Computed values

1. In3Ga5As8 in R3m, neutral As vacancy (site 6 of 8), 48-atom cell, from the pure elements: SG4 (remark: doubtful: it includes the strain energy of another functional's geometry) formation energy 2.99 eV
2. trigonal Co₃GaTi₂ in P-3m1, trigonal: PBEsol elastic constant C13 123.3 GPa, elastic constant C33 335.1 GPa, elastic constant C44 83.60 GPa, largest spin moment on one atom 0.844 μB, Poisson's ratio (Hill average) 0.297, longitudinal speed of sound in a polycrystal 6.403 km/s
3. IrPt2, (10-10) film, about 12 Å thick ({211} on the underlying cubic axes), with Ni for the outermost Pt: LDA density of states within about 0.2 eV of the Fermi level 1.605 states/eV per atom, spin polarisation near the Fermi level -9.92 %, largest spin moment on one atom 0.638 μB
4. tetragonal Al₂GaRu₁₂ in I4/m, tetragonal: SOGGA volume 13.4 Å³/atom
5. tetragonal Ni₂P₂Sc in I4/mmm, tetragonal: PET-OMat-S (machine-learned potential) lowest optical phonon at the zone centre (negative if imaginary) 130.0 cm⁻¹
6. trigonal AlAu in P-31m, trigonal, Cd substitutional on Al, 1 in 18: r2SCAN substitution energy 0.85 eV
7. Ba2SbSnP in P21/m, (010) surface, 6.9 Å film: LDA ionization energy 3.66 eV
8. Sr2LuBiO6 in P21/c, (010) surface, 8.9 Å film: optB88-vdW electron affinity 4.64 eV
9. Zr2AlC in R-3m, neutral Zr-on-Al antisite, 28-atom cell: PBEsol density of states within about 0.4 eV of the Fermi level 0.526 states/eV per atom
10. orthorhombic MoNb₂TaW₂ in Cmmm, orthorhombic, (010)-oriented surface, 11.4 Å film: PBEsol density of states within about 0.2 eV of the Fermi level 0.809 states/eV per atom
11. Mg4ZnIn5 in P-1: r2SCAN density of states within about 0.4 eV of the Fermi level 0.360 states/eV per atom
12. cubic AgFr₂I₆Tl in Fm-3m, cubic, Mg substitutional on Tl, 1 in 4: PBEsol (remark: doubtful) substitution energy -1.33 eV
13. Zr5Se5O3 in Cm: r2SCAN density of states within about 0.4 eV of the Fermi level 0.300 states/eV per atom
14. Hf2WTiC4 in R3m: r2SCAN volume 11.3 Å³/atom
15. NiAgZn4 in C2/m, (100) surface, 8.6 Å film: r2SCAN surface energy 1.01 J/m2
16. rhombohedral Ca₂Mg₄Zn in R-3m, rhombohedral, (0001)-oriented surface, 22.2 Å film: r2SCAN work function 3.86 eV
17. Ni3Ga7 in Im-3m, neutral Ni interstitial, 40-atom cell, Ga-rich: HSE06 (remark: doubtful: it includes the strain energy of another functional's geometry) formation energy 1.61 eV
18. monoclinic BiGdO₄ in C2/c, monoclinic: PBEsol lattice constant a 7.236 Å, lattice constant b 11.14 Å, lattice constant c 5.260 Å
19. tetragonal Si₂Y, Al substitutional on Si, 1 in 20: r2SCAN density of states within about 0.4 eV of the Fermi level 0.418 states/eV per atom
20. cubic CoGaSc₂ in Fm-3m, cubic, (110)-oriented surface, 6.8 Å film: PBEsol (remark: not the ground state) work function 3.80 eV
21. Al5Si in P-62m, (10-10) surface, 12.7 Å film: PBEsol work function 4.23 eV
22. tetragonal CoFe in P4mm, tetragonal, neutral Co-on-Fe antisite (site 2 of 4), 32-atom cell, Co-rich: MACE-MPA-0 (machine-learned potential) formation energy 0.24 eV
23. tetragonal Ag₃La₄Pd in P4/mmm, tetragonal, (110)-oriented surface, 5.3 Å film: r2SCAN work function 2.69 eV
24. monoclinic Ge₂MoO₆ in C2/c, monoclinic, (001)-oriented surface, 7.9 Å film: r2SCAN density of states within about 0.2 eV of the Fermi level 0.185 states/eV per atom, spin polarisation near the Fermi level 100 %, largest spin moment on one atom 0.569 μB
25. orthorhombic Au₈CuSn₂ in Immm, orthorhombic, neutral Cu-on-Au antisite (12-fold site), 33-atom cell: rev-vdW-DF2 density of states within about 0.4 eV of the Fermi level 0.310 states/eV per atom
26. monoclinic Al₂Cu₂Zn in P2/c, monoclinic, Mg substitutional on Zn, 1 in 6: SOGGA density of states within about 0.4 eV of the Fermi level 0.240 states/eV per atom
27. trigonal Al₃Cu₂PtZr₃ in P31m, trigonal, neutral Pt-on-Al antisite, 27-atom cell, from the pure elements: r2SCAN formation energy 0.10 eV
28. ScIrO4 in P21/c: SevenNet-0 (machine-learned potential) (remark: without LO-TO splitting) highest zone-center phonon frequency 627 cm-1
29. orthorhombic Co₅FeNi₆ in Immm, orthorhombic: PET-OMat-S (machine-learned potential) bulk modulus 192 GPa
30. rhombohedral CoSiV in R-3m, rhombohedral, (11-20)-oriented surface, 5.6 Å film: r²SCAN+rVV10 net magnetic moment 0.45 μB/atom
31. tetragonal CoSi₂TaZr in I-4m2, tetragonal: PBEsol lowest optical phonon at the zone centre (negative if imaginary) 104.2 cm⁻¹
32. hexagonal BaGaPd₂ in P6₃/mmc, hexagonal, (11-20)-oriented surface, 8.8 Å film: LDA work function 2.86 eV